crystal; space group; system; theory; site spin magnetisation (Voronoi-cell integration) [electrons]
monoclinic HfO2; P21/c; Tc on Hf's site, charge -2, spin 1/2, about C1 symmetry, nucleus: Hf with 7 O at 2.00 to 2.25 Å, 3.28 Å from the atom with the most spin; PBEsol on HSE06 geometries; 0.001